Computed values

We ran rev-vdW-DF2//r2SCAN+rVV10 on the reaction BCl3 → BCl2* + Cl* on dehydrated surface of amorphous SiO2 bearing strained, exposed Si centers and 1.4 free OH groups per square nanometer (1.45 nm² surface unit cell) (remark: r2SCAN+rVV10 missed its lab check on barriers; one patch of a glass that a learned potential made; the slab has a lower form) and found that its surface reaction barrier starting from the adsorbed state is 0.29 eV and its E_TS relative to the separated reactants is -0.16 eV.

We ran LAK on r2SCAN geometries on a Ga atom (neighbours O at 1.85, 1.85 and 1.88 Å; nearest metal Zn at 2.69 Å; 1.95 Å from the defect) with the most spin in its sphere at an O vacancy (charge +1; the missing O was bonded to 1 In, 1 Ga and 1 Zn; nearest metals Zn at 1.9 Å, Ga at 2.0 Å, In at 2.6 Å, Ga at 2.6 Å and In at 2.9 Å) in amorphous InGaZnO4 (a-InGaZnO4) (remark: a learned potential made the glass; it may ionize in a larger cell; this form is never the stable one in HSE06) and found that its site-projected s spin magnetisation (PAW sphere) is 0.111 electrons, its l = 1 projected spin population in the atom's PAW augmentation sphere is 0.116 electrons and its d contribution to the atomic spin moment inside the PAW sphere is 0.006 electrons.